Relaxed structures from a DFT study of Pt on Al's site in Al7BN8 (Cm)

They can include metastable forms and reference structures, such as a clean host or a free molecule. Learned potentials proposed many of the starting structures, and made any amorphous part.

A periodic cell (Al104B15N120Pt, charge +3, atomic moments summing to 1.5 μB), relaxed in r2SCAN with forces of up to 0.12 eV/Å left:
240
Lattice="9.7746 -9.1373 5.2844 -9.7746 -9.1373 -5.2844 4.8652 -9.1373 -10.5552" pbc="T T T"
Al 0.06 -22.887 -13.134
Al 0.052 -19.815 -13.123
Al -4.801 -16.766 -13.104
N -1.872 -19.754 -13.044
N -2.092 -17.154 -12.834
N 0.81 -21.356 -12.295
N 0.67 -18.305 -12.259
B -2.483 -18.507 -12.187
Al -2.429 -15.385 -12.197
N -4.243 -15.242 -12.239
N 0.949 -15.13 -12.197
N 2.974 -21.359 -10.671
N -1.961 -12.143 -10.705
N -1.928 -18.354 -10.636
Al -0.021 -18.304 -10.554
N 2.98 -15.151 -10.645
Al -0.035 -12.188 -10.581
N 3.172 -24.406 -10.522
Al 0.129 -21.354 -10.535
N 3.132 -18.301 -10.531
Al -4.933 -15.25 -10.531
N -1.763 -15.243 -10.52
Al 0.098 -15.236 -10.493
N 3.09 -12.169 -10.534
Al 2.476 -16.801 -9.657
N 0.595 -10.7 -9.663
N 5.649 -25.885 -9.598
Al 2.506 -22.906 -9.637
N 5.519 -22.834 -9.633
N 0.605 -19.798 -9.638
Al 2.48 -19.801 -9.634
N 5.475 -19.849 -9.631
Al -2.416 -16.76 -9.622
N 0.596 -16.795 -9.648
N -4.293 -16.75 -9.634
N 5.466 -16.736 -9.639
Al -2.44 -13.751 -9.642
N -4.309 -13.744 -9.631
N 0.57 -13.67 -9.631
N 5.483 -13.73 -9.638
Al 2.458 -13.616 -9.574
Al 2.479 -10.674 -9.64
N 5.476 -10.643 -9.619
N 8.115 -23.624 -8.269
Al 0.063 -19.834 -7.859
Al 4.907 -19.762 -7.873
Al 0.057 -16.764 -7.858
Al 4.927 -16.765 -7.862
Al 9.835 -16.757 -7.854
Al 4.943 -13.719 -7.856
Al -4.838 -10.69 -7.855
Al 0.068 -10.675 -7.876
Al 4.909 -10.726 -7.853
N 3.069 -22.978 -7.787
Al 4.989 -22.868 -7.849
Al 9.815 -19.828 -7.842
N 3.017 -19.692 -7.796
N 3.014 -16.89 -7.816
N -1.861 -16.653 -7.8
N 7.916 -16.628 -7.81
N 7.914 -13.869 -7.799
N -1.875 -13.848 -7.817
Al -4.847 -13.717 -7.844
Al 0.036 -13.731 -7.849
N 3.024 -13.588 -7.779
N -6.748 -10.786 -7.78
N 3.011 -10.81 -7.8
N -1.856 -10.568 -7.821
N 3.064 -7.518 -7.807
N 7.861 -19.926 -7.729
N 10.332 -21.405 -7.043
N 0.657 -21.342 -6.992
Al 2.49 -21.338 -6.976
N 5.718 -21.275 -6.976
N 0.805 -18.297 -7.02
B 2.428 -18.294 -7.002
N 5.519 -18.275 -6.999
N 10.578 -18.3 -7.002
Al 7.351 -18.205 -6.965
N -4.085 -15.251 -7.02
B -2.456 -15.255 -6.999
N 10.428 -15.257 -6.98
N 0.638 -15.245 -7.005
Al 2.477 -15.247 -6.99
N 5.698 -15.246 -7.021
B 7.33 -15.238 -7.004
Al 7.37 -12.263 -6.955
B -7.334 -12.189 -6.984
N -4.247 -12.199 -6.996
Al -2.406 -12.211 -6.989
N 0.804 -12.202 -7.019
B 2.432 -12.198 -6.987
N 5.532 -12.214 -6.989
N -4.071 -9.153 -7.035
B -2.423 -9.186 -7.041
N 0.661 -9.162 -7.019
Al 2.499 -9.161 -6.981
N 5.66 -9.219 -6.977
B 7.171 -20.902 -6.762
N -1.91 -9.222 -5.499
N 2.963 -18.296 -5.414
N 12.779 -18.266 -5.378
N -1.921 -15.254 -5.414
N 7.861 -15.246 -5.404
N -6.792 -12.173 -5.392
N 2.967 -12.196 -5.407
N 2.95 -6.109 -5.384
Al 0.107 -18.295 -5.263
Al 4.856 -18.283 -5.283
N 8.004 -18.277 -5.253
Al 9.881 -18.279 -5.253
Al -0.024 -15.252 -5.288
N 3.127 -15.25 -5.271
Al 5.003 -15.245 -5.269
Al 9.761 -15.246 -5.273
Al -4.891 -12.202 -5.274
N -1.763 -12.226 -5.271
Al 0.112 -12.215 -5.266
Al 4.865 -12.207 -5.276
Al -4.704 -9.177 -5.271
Al 0.012 -9.189 -5.308
Al -9.722 -9.135 -5.268
Al 0.155 -6.111 -5.272
N 3.104 -21.333 -5.24
Al 4.961 -21.332 -5.211
N 8.023 -12.219 -5.242
N 3.111 -9.159 -5.248
Al 4.978 -9.171 -5.213
N -6.619 -9.144 -5.237
Al -2.274 -7.683 -4.552
Al 2.474 -19.832 -4.358
Al -2.409 -16.801 -4.377
N 5.495 -16.794 -4.377
Al 7.372 -16.781 -4.368
N 0.597 -16.749 -4.37
Al 2.472 -16.743 -4.408
N 10.384 -16.742 -4.356
Al 12.255 -16.736 -4.354
N 0.605 -13.758 -4.371
Al 2.48 -13.754 -4.403
N 10.401 -13.761 -4.35
N -4.284 -13.701 -4.361
Al -2.401 -13.713 -4.371
N 5.502 -13.702 -4.375
Al 7.379 -13.704 -4.363
Al -2.377 -10.748 -4.37
N 0.599 -10.669 -4.365
Al 2.482 -10.656 -4.364
N 0.577 -7.675 -4.38
Al 2.461 -7.677 -4.358
N -4.348 -7.57 -4.355
Al 2.466 -4.549 -4.35
N 0.601 -19.832 -4.347
N 5.473 -19.778 -4.349
Al 7.348 -19.729 -4.327
Al 7.365 -10.76 -4.322
Al -7.303 -10.662 -4.325
N -4.266 -10.7 -4.346
N 5.485 -10.72 -4.343
N 0.575 -4.558 -4.345
Pt -6.851 -7.458 -4.171
N -1.928 -7.898 -2.751
Al -4.798 -4.697 -2.689
Al 0.053 -16.788 -2.599
Al 4.961 -16.761 -2.61
Al 9.849 -16.783 -2.583
N 3.038 -16.656 -2.57
N 3.052 -13.844 -2.57
Al 0.07 -13.729 -2.597
Al 4.971 -13.728 -2.608
Al 9.852 -13.71 -2.58
Al 0.093 -10.735 -2.585
Al 4.946 -10.669 -2.569
Al -0.009 -7.689 -2.615
Al 4.936 -7.649 -2.567
Al 0.095 -4.59 -2.553
N -1.856 -16.909 -2.528
N 7.932 -16.903 -2.532
N -1.843 -13.649 -2.525
N 7.937 -13.593 -2.523
N -1.823 -10.95 -2.53
N 7.921 -10.814 -2.498
N 3.028 -10.56 -2.516
N 3.017 -7.772 -2.52
Al -3.865 -7.589 -2.549
N 3.003 -4.462 -2.505
N -1.836 -4.66 -2.445
N 0.83 -15.266 -1.769
B 2.451 -15.279 -1.843
N 5.578 -15.251 -1.769
N 0.655 -18.283 -1.708
Al 2.48 -18.266 -1.722
Al -2.373 -15.271 -1.695
Al 7.412 -15.237 -1.74
N 10.612 -15.247 -1.743
B 12.238 -15.236 -1.706
B -2.413 -12.263 -1.739
N 0.68 -12.236 -1.709
Al 2.516 -12.209 -1.707
N 5.712 -12.203 -1.74
B 7.346 -12.197 -1.714
Al -2.326 -9.389 -1.687
N 0.804 -9.179 -1.747
B 2.438 -9.168 -1.723
N 5.531 -9.159 -1.706
Al 7.372 -9.161 -1.694
N 0.598 -6.16 -1.745
Al 2.461 -6.134 -1.71
N 0.817 -3.052 -1.722
Al -2.437 -2.99 -1.695
B -2.467 -5.643 -1.444
N 3.069 -15.159 -0.392
Al 4.966 -15.175 -0.064
N 7.878 -12.186 -0.107
N 2.96 -9.163 -0.108
Al 0.178 -15.236 0.001
N 8.04 -15.246 0.002
Al 0 -12.209 -0.004
N 3.16 -12.206 0.044
Al 5.045 -12.187 0.017
Al 9.769 -12.185 0.005
Al 0.147 -9.155 0.017
N 8.009 -9.154 0.028
Al 4.863 -9.149 0.007
Al 0.022 -6.091 0.002
N 3.113 -6.104 0.01
Al 4.997 -6.109 0.022
Al 0.112 -3.05 0.025
Al 2.506 -13.754 0.782
N 5.597 -13.729 0.873
Al 7.443 -13.743 0.908
Al 2.479 -10.72 0.917
N 5.476 -10.643 0.94
Al 7.369 -10.633 0.919
N 5.485 -7.655 0.921
Al 2.489 -7.593 0.909
Al 2.499 -4.613 0.915
Al 9.837 -10.661 2.711
N 7.915 -10.534 2.767
B 7.353 -9.136 3.555

A periodic cell (Al104B15N120Pt, charge -1), relaxed in r2SCAN with forces of up to 0.11 eV/Å left:
240
Lattice="9.7746 -9.1373 5.2844 -9.7746 -9.1373 -5.2844 4.8652 -9.1373 -10.5552" pbc="T T T"
Al 0.059 -22.856 -13.138
Al 0.069 -19.802 -13.136
N -1.845 -19.722 -13.057
Al -4.839 -16.747 -13.115
N -1.791 -17.085 -12.756
N 0.822 -21.333 -12.294
N 0.69 -18.316 -12.263
N 0.872 -15.3 -12.291
B -2.417 -18.342 -12.201
Al -2.414 -15.412 -12.219
N -4.239 -15.227 -12.239
N 2.975 -21.3 -10.686
N 2.986 -15.242 -10.672
N -1.95 -12.114 -10.698
N 3.085 -24.284 -10.583
N -1.913 -18.332 -10.574
Al -0.016 -18.292 -10.56
Al 0.12 -15.248 -10.56
Al -0.021 -12.198 -10.599
N 3.106 -12.209 -10.567
Al 0.126 -21.325 -10.537
N 3.14 -18.275 -10.53
Al -4.906 -15.226 -10.536
N -1.761 -15.208 -10.51
Al 2.487 -19.764 -9.652
Al 2.484 -16.789 -9.651
N 0.584 -13.685 -9.661
Al 2.477 -13.688 -9.661
N 0.588 -10.711 -9.667
Al 2.473 -10.714 -9.675
N 4.966 -25.937 -9.62
Al 2.491 -22.85 -9.639
N 5.491 -22.813 -9.649
N 0.616 -19.782 -9.63
N 5.484 -19.823 -9.631
N 0.602 -16.786 -9.64
N -4.273 -16.725 -9.626
Al -2.388 -16.731 -9.623
N 5.496 -16.722 -9.636
N -4.288 -13.713 -9.625
Al -2.419 -13.729 -9.643
N 5.492 -13.725 -9.64
N 5.48 -10.634 -9.641
N 8.074 -23.49 -8.233
Al 5.003 -22.86 -7.86
Al 0.074 -19.813 -7.858
Al 9.825 -19.85 -7.851
Al 4.92 -19.739 -7.872
Al 0.066 -16.742 -7.864
Al 4.947 -16.741 -7.862
Al 9.841 -16.747 -7.861
Al 0.063 -13.715 -7.874
Al 4.95 -13.686 -7.865
Al 0.085 -10.651 -7.875
Al 4.949 -10.662 -7.862
N 3.079 -22.93 -7.794
N 3.029 -19.661 -7.798
N 3.031 -16.874 -7.807
N -1.852 -16.624 -7.784
N 7.924 -16.607 -7.812
N -1.855 -13.812 -7.806
N 7.917 -13.836 -7.796
Al -4.815 -13.68 -7.84
N 3.029 -13.582 -7.823
N 3.028 -10.782 -7.828
N -6.736 -10.742 -7.772
Al -4.823 -10.644 -7.837
N -1.83 -10.532 -7.794
N 7.872 -19.908 -7.729
N 3.002 -7.454 -7.696
N 10.346 -21.427 -7.057
N 0.672 -21.316 -6.987
Al 2.509 -21.315 -6.973
N 5.727 -21.245 -6.971
N 0.815 -18.273 -7.014
B 2.445 -18.271 -6.998
N 5.541 -18.25 -6.992
N 10.549 -18.306 -7.035
Al 7.381 -18.187 -6.955
N -4.066 -15.223 -7.015
B -2.437 -15.229 -6.994
N 0.649 -15.226 -7.008
Al 2.491 -15.224 -7.002
N 5.71 -15.219 -7.02
B 7.35 -15.21 -7
N 10.413 -15.234 -7.007
N -4.225 -12.164 -6.992
Al -2.386 -12.17 -6.981
N 0.82 -12.185 -7.032
B 2.454 -12.171 -7.018
N 5.537 -12.182 -7
Al 7.38 -12.199 -6.972
B -7.316 -12.143 -6.977
N 0.672 -9.152 -7.002
N 5.692 -9.16 -6.985
N -4.04 -9.125 -7.015
B -2.403 -9.125 -6.992
Al 2.508 -9.137 -6.97
B 7.183 -20.891 -6.761
N 12.687 -18.341 -5.465
N 2.977 -18.268 -5.41
N -1.914 -15.225 -5.406
N 7.898 -15.228 -5.401
N 2.986 -12.172 -5.438
N -6.791 -12.132 -5.39
N -1.855 -9.151 -5.416
N 2.977 -6.076 -5.35
Al 0.114 -18.275 -5.259
Al 4.875 -18.253 -5.274
Al 14.598 -18.297 -5.29
Al -0.014 -15.224 -5.29
N 3.138 -15.224 -5.285
Al 5.018 -15.224 -5.263
Al 9.822 -15.243 -5.261
Al -4.894 -12.158 -5.274
N -1.744 -12.177 -5.265
Al 0.13 -12.181 -5.273
Al 4.888 -12.191 -5.283
Al 0.028 -9.148 -5.287
Al 0.17 -6.09 -5.254
N 3.127 -21.295 -5.232
Al 4.982 -21.301 -5.207
Al 9.948 -18.253 -5.246
N 8.044 -18.246 -5.246
N 8.024 -12.193 -5.246
Al -4.742 -9.107 -5.246
N 3.142 -9.143 -5.238
Al 5.02 -9.148 -5.24
N -6.624 -9.037 -5.217
N 0.612 -19.813 -4.353
Al -2.396 -16.786 -4.371
N 5.521 -16.77 -4.369
Al 7.405 -16.757 -4.353
N 0.599 -16.723 -4.376
Al 2.481 -16.712 -4.395
N 10.479 -16.728 -4.355
Al 12.491 -16.711 -4.36
N -4.274 -13.667 -4.366
Al -2.391 -13.661 -4.376
N 0.613 -13.728 -4.383
Al 2.493 -13.716 -4.423
N 5.524 -13.685 -4.372
Al 7.403 -13.686 -4.362
N -4.252 -10.676 -4.362
Al -2.374 -10.682 -4.374
N 0.635 -10.647 -4.362
Al 2.511 -10.636 -4.365
N -4.13 -7.614 -4.367
Al -2.3 -7.593 -4.373
N 0.634 -7.649 -4.355
Al 2.487 -19.8 -4.338
N 5.501 -19.746 -4.34
Al 7.383 -19.693 -4.31
N 10.386 -13.721 -4.34
N 5.489 -10.704 -4.34
Al 7.374 -10.73 -4.323
Al -7.279 -10.532 -4.337
Al 2.511 -7.651 -4.35
N 0.624 -4.531 -4.349
Al 2.498 -4.519 -4.341
Pt -6.893 -7.179 -4.114
Al -4.769 -4.741 -2.692
Al 0.055 -16.761 -2.589
Al 9.91 -16.76 -2.593
Al 4.969 -16.738 -2.592
N 3.048 -16.624 -2.591
N 3.057 -13.765 -2.633
Al 0.077 -13.697 -2.596
Al 4.972 -13.728 -2.594
Al 9.856 -13.691 -2.567
Al 0.092 -10.679 -2.587
Al 4.96 -10.66 -2.567
Al -4.791 -7.677 -2.599
Al 0.109 -7.608 -2.575
Al 4.963 -7.627 -2.567
Al 0.085 -4.578 -2.573
N -1.863 -16.883 -2.537
N 7.975 -16.88 -2.525
N -1.839 -13.57 -2.548
N 7.945 -13.58 -2.516
N -1.817 -10.793 -2.534
N 7.931 -10.8 -2.496
N 3.048 -10.524 -2.511
N 3.049 -7.737 -2.502
N -1.787 -7.513 -2.515
N -1.824 -4.723 -2.537
N 3.05 -4.422 -2.502
N 0.811 -15.23 -1.773
B 2.473 -15.204 -1.829
N 0.649 -18.269 -1.726
Al 2.49 -18.194 -1.653
B 12.229 -15.263 -1.683
Al -2.388 -15.217 -1.728
N 5.593 -15.242 -1.748
Al 7.424 -15.239 -1.707
N 10.609 -15.214 -1.722
B -2.415 -12.186 -1.73
N 0.676 -12.189 -1.721
Al 2.52 -12.182 -1.719
N 5.721 -12.191 -1.738
B 7.356 -12.19 -1.709
Al -2.35 -9.154 -1.708
N 0.841 -9.145 -1.732
B 2.463 -9.144 -1.712
N 5.546 -9.143 -1.708
Al 7.387 -9.146 -1.697
B -2.398 -6.135 -1.721
N 0.681 -6.089 -1.712
Al 2.516 -6.077 -1.697
Al -2.414 -3.099 -1.737
N 0.828 -3.037 -1.735
N 3.06 -15.047 -0.46
N 7.891 -12.18 -0.121
N 2.985 -9.137 -0.099
Al 4.911 -15.266 -0.021
Al 0.114 -15.246 0.01
N 8.085 -15.237 0.008
Al 0 -12.188 -0.011
N 3.15 -12.165 0.032
Al 5.031 -12.213 0.016
Al 9.783 -12.175 0.009
Al 0.144 -9.133 0.02
Al 4.882 -9.146 0.006
N 8.011 -9.146 0.03
Al 0.012 -6.086 0.001
N 3.146 -6.071 0.029
Al 5.021 -6.083 0.029
Al 0.131 -3.041 0.018
Al 2.487 -13.741 0.747
N 5.589 -13.754 0.851
Al 7.436 -13.755 0.887
Al 2.487 -10.698 0.917
N 5.48 -10.651 0.925
Al 7.373 -10.645 0.91
Al 2.508 -7.567 0.907
N 5.497 -7.642 0.913
Al 2.507 -4.568 0.913
N 7.905 -10.581 2.742
Al 9.836 -10.648 2.707
B 7.322 -9.18 3.565

A periodic cell (Al104B15N120Pt, charge -3), relaxed in r2SCAN with forces of up to 0.12 eV/Å left:
240
Lattice="9.7746 -9.1373 5.2844 -9.7746 -9.1373 -5.2844 4.8652 -9.1373 -10.5552" pbc="T T T"
Al 0.065 -22.846 -13.139
Al 0.063 -19.778 -13.145
N -1.843 -19.723 -13.07
Al -4.798 -16.729 -13.12
Al 0.021 -13.7 -13.141
N -1.826 -17.021 -12.715
Al -2.392 -15.22 -12.36
N 0.817 -21.317 -12.294
N 0.662 -18.275 -12.28
N 0.813 -15.234 -12.307
B -2.438 -18.28 -12.186
N -4.247 -15.205 -12.248
N 2.973 -21.294 -10.686
N 2.976 -15.228 -10.679
N 3.11 -24.287 -10.583
N -1.923 -18.33 -10.568
Al -0.028 -18.274 -10.574
Al 0.094 -15.229 -10.565
Al -0.017 -12.175 -10.562
N -1.912 -12.144 -10.642
Al 0.122 -21.315 -10.537
N 3.129 -18.262 -10.539
Al -4.889 -15.216 -10.549
N -1.773 -15.195 -10.548
N 3.138 -12.197 -10.546
Al 2.489 -19.755 -9.654
Al 2.476 -16.777 -9.658
Al -2.392 -16.704 -9.669
Al -2.398 -13.72 -9.657
Al 2.485 -13.676 -9.659
Al 2.493 -10.7 -9.666
N 5.006 -25.943 -9.628
Al 2.495 -22.856 -9.648
N 5.469 -22.796 -9.629
N 0.611 -19.767 -9.636
N 5.484 -19.809 -9.63
N 0.597 -16.772 -9.649
N -4.277 -16.723 -9.631
N 5.494 -16.721 -9.636
N -4.279 -13.712 -9.628
N 0.606 -13.682 -9.649
N 5.497 -13.735 -9.636
N 0.616 -10.687 -9.641
N 5.495 -10.641 -9.637
Al 4.959 -22.847 -7.852
Al 0.07 -19.81 -7.862
Al 9.827 -19.81 -7.857
Al 4.954 -16.756 -7.858
Al 0.063 -16.735 -7.873
Al 9.841 -16.74 -7.857
Al -4.811 -13.679 -7.856
Al 0.067 -13.71 -7.873
Al 4.957 -13.691 -7.86
Al 4.968 -10.661 -7.86
Al 0.084 -10.64 -7.868
N 3.035 -22.957 -7.796
N 7.92 -19.869 -7.791
Al 4.955 -19.776 -7.85
N 3.032 -19.663 -7.803
N 3.034 -16.872 -7.815
N -1.853 -16.616 -7.802
N 7.922 -16.614 -7.8
N -1.85 -13.821 -7.8
N 7.922 -13.84 -7.796
N 3.038 -13.579 -7.815
N -6.738 -10.785 -7.819
N 3.043 -10.776 -7.815
Al -4.823 -10.648 -7.849
N -1.827 -10.53 -7.806
N 7.904 -22.57 -7.712
N 3.019 -7.456 -7.709
N 0.661 -21.315 -6.99
Al 2.506 -21.32 -6.982
N 5.691 -21.291 -6.999
B 7.35 -21.299 -6.983
N 10.426 -21.318 -6.992
N 0.816 -18.269 -7.024
B 2.454 -18.277 -7.005
N 5.546 -18.258 -6.989
Al 7.394 -18.252 -6.967
N 10.577 -18.278 -7.028
N -4.063 -15.22 -7.018
B -2.43 -15.222 -7.003
N 0.654 -15.224 -7.008
Al 2.496 -15.226 -7.003
N 5.712 -15.225 -7.015
B 7.355 -15.225 -6.999
N 10.423 -15.225 -7.006
B -7.308 -12.163 -6.997
N -4.224 -12.168 -6.996
Al -2.383 -12.167 -6.99
N 0.827 -12.178 -7.027
B 2.461 -12.165 -7.013
N 5.543 -12.187 -6.992
Al 7.388 -12.192 -6.978
N 5.687 -9.156 -6.977
N -4.019 -9.133 -7.027
B -2.402 -9.135 -7.005
N 0.681 -9.141 -6.994
Al 2.519 -9.125 -6.97
N 12.716 -18.335 -5.463
N 2.982 -18.271 -5.419
N -1.908 -15.223 -5.405
N 7.899 -15.231 -5.397
N -6.792 -12.183 -5.404
N 2.987 -12.171 -5.43
N -1.848 -9.149 -5.416
N 2.983 -6.078 -5.363
N 3.137 -21.31 -5.254
Al 0.125 -18.272 -5.265
Al 4.887 -18.261 -5.273
Al -0.008 -15.225 -5.289
N 3.139 -15.226 -5.285
Al 5.02 -15.228 -5.256
Al 9.823 -15.243 -5.263
Al -4.897 -12.16 -5.279
N -1.738 -12.176 -5.27
Al 0.132 -12.175 -5.271
Al 4.889 -12.193 -5.276
N -6.56 -9.192 -5.312
Al -4.746 -9.134 -5.259
Al 0.028 -9.139 -5.282
Al 0.149 -6.085 -5.252
Al 5.016 -21.302 -5.25
N 8.052 -18.254 -5.246
Al 9.952 -18.25 -5.244
N 8.018 -12.195 -5.243
N 3.137 -9.142 -5.231
Al 5.015 -9.144 -5.236
N 0.616 -19.817 -4.369
Al 2.499 -19.821 -4.364
Al 7.39 -19.737 -4.354
Al -2.386 -16.783 -4.369
N 5.522 -16.769 -4.359
Al 7.406 -16.772 -4.355
N 0.611 -16.723 -4.379
Al 2.496 -16.719 -4.386
N 10.49 -16.721 -4.353
Al 12.507 -16.708 -4.363
N -4.272 -13.674 -4.369
Al -2.391 -13.657 -4.378
N 0.611 -13.725 -4.383
Al 2.492 -13.719 -4.42
N 5.518 -13.689 -4.357
Al 7.398 -13.691 -4.358
N -4.232 -10.696 -4.358
Al -2.369 -10.681 -4.374
Al -7.256 -10.555 -4.364
N 0.632 -10.641 -4.356
Al 2.509 -10.634 -4.353
N -4.146 -7.636 -4.376
Al -2.328 -7.596 -4.375
N 0.633 -7.639 -4.353
Al 2.513 -7.64 -4.354
N 0.629 -4.534 -4.351
Al 2.508 -4.525 -4.355
N 5.502 -19.752 -4.348
N 10.383 -13.718 -4.346
N 5.483 -10.704 -4.333
Al 7.369 -10.726 -4.321
Pt -7.024 -7.092 -4.066
Al 0.077 -16.755 -2.586
Al 9.908 -16.756 -2.594
Al 4.968 -16.738 -2.572
N 3.056 -16.637 -2.589
N 3.047 -13.762 -2.635
Al 0.071 -13.686 -2.593
Al 4.959 -13.737 -2.57
Al 9.852 -13.694 -2.569
Al 0.088 -10.671 -2.578
Al 4.953 -10.664 -2.557
Al -4.867 -7.627 -2.637
Al 0.093 -7.599 -2.575
Al 4.968 -7.622 -2.573
Al 0.079 -4.577 -2.579
N -1.84 -16.865 -2.542
N 7.974 -16.87 -2.524
N -1.844 -13.556 -2.548
N 7.935 -13.584 -2.51
N -1.822 -10.773 -2.53
N 7.925 -10.801 -2.493
N 3.042 -10.533 -2.501
N 3.054 -7.735 -2.508
N -1.807 -7.486 -2.517
N -1.832 -4.698 -2.528
N 3.052 -4.441 -2.516
N 0.806 -15.215 -1.778
B 2.455 -15.155 -1.794
N 0.669 -18.27 -1.736
Al 2.517 -18.232 -1.671
Al -2.373 -15.212 -1.725
N 5.567 -15.241 -1.7
Al 7.4 -15.241 -1.689
N 10.599 -15.215 -1.718
B 12.231 -15.246 -1.699
B -2.42 -12.171 -1.727
N 0.667 -12.182 -1.718
Al 2.511 -12.202 -1.68
N 5.71 -12.194 -1.721
B 7.343 -12.197 -1.698
Al -2.377 -9.127 -1.716
N 0.837 -9.134 -1.733
B 2.465 -9.143 -1.709
N 5.548 -9.14 -1.712
Al 7.389 -9.136 -1.706
B -2.431 -6.094 -1.733
N 0.677 -6.085 -1.712
Al 2.516 -6.084 -1.7
Al -2.376 -3.053 -1.716
N 0.829 -3.043 -1.742
N 3.019 -14.979 -0.433
N 7.875 -12.195 -0.112
N 2.99 -9.132 -0.114
Al 4.825 -15.285 0.047
Al 0.164 -15.233 0.026
N 8.06 -15.224 0.029
Al 0.011 -12.181 0.004
Al 4.992 -12.21 0.036
Al 9.772 -12.184 0.009
Al 0.137 -9.133 0.022
Al 4.887 -9.146 0.006
N 8.022 -9.139 0.021
Al 0.005 -6.088 0
N 3.147 -6.089 0.027
Al 5.022 -6.086 0.024
Al 0.156 -3.042 0.021
N 3.127 -12.179 0.056
Al 7.369 -13.756 0.917
N 5.501 -13.744 0.929
Al 2.501 -10.696 0.929
N 5.506 -10.644 0.917
Al 7.384 -10.64 0.908
Al 2.51 -7.58 0.914
N 5.505 -7.64 0.914
Al 2.513 -4.587 0.911
Al 2.507 -13.76 0.962
N 7.937 -10.553 2.737
Al 9.859 -10.643 2.698
B 7.341 -9.168 3.57
Al 9.769 -9.163 5.26
